| formula | case | theory | transition-state Mo–O bond length for the bond being broken [angstrom] | rigid-slab imaginary frequency at the first-order saddle point, given as a positive number [cm⁻¹] | total net Bader charge of the adsorbed species in the TS geometry [e] | ZPE difference between transition state and initial state [eV] |
|---|---|---|---|---|---|---|
| MoO<sub>2</sub>Cl<sub>2</sub>(ads) → MoOCl<sub>2</sub>(ads) + O(ads) on Mo<sub>3</sub>Si(110) (Si termination, Si precoverage 8.9 nm⁻²) | in-plane cell area 1.35 nm² | rev-vdW-DF2 | 3.50 | 17 | -2.61 | -0.01 |